Calculated properties

Compound, Case, Theory, Remark, Shortest bond length between an O atom of the adsorbate and an Pt atom of the surface [angstrom], "Largest O-H bond length change, adsorbed minus free molecule [angstrom]"
"OH adsorbed on Pt(111), with a quarter layer of O in fcc hollows (2×2)", "coverage 0.94 per nm², intact", r2SCAN+rVV10, the program warned about an electronic state, 1.97, -0.006